Computed values

amorphous SiO2 with 1.4 free OH per nm², one impact of a neutral 50 eV Ar atom, incident at 55° from the normal, on a line that passes 1.36 Å from O 3.6 Å below the top and 1.60 Å from O 4.2 Å below the top, slab at 0 K
functional: r2SCAN molecular dynamics
remark: one trajectory, not a mean; a learned potential made the glass
Ar projectile depth at deepest penetration (from the topmost host atom, positive downward): 3.45 Å
closest approach d_min of the incident particle to any H atom: 2.96 Å
closest approach d_min of the incident particle to any O atom: 1.45 Å
closest approach d_min of the incident particle to any Si atom: 1.69 Å

bare Cu(111), one impact of a neutral 50 eV Ar atom, incident at 55° from the normal, on a line that passes 1.03 Å from Cu at the top and 1.82 Å from Cu at the top, slab at 0 K
functional: r2SCAN molecular dynamics
remark: one trajectory, not a mean
Ar projectile depth at deepest penetration (from the topmost host atom, positive downward): -1.18 Å
closest approach d_min of the incident particle to any Cu atom: 1.44 Å
energy of the most energetic Cu recoil in the target: 9.90 eV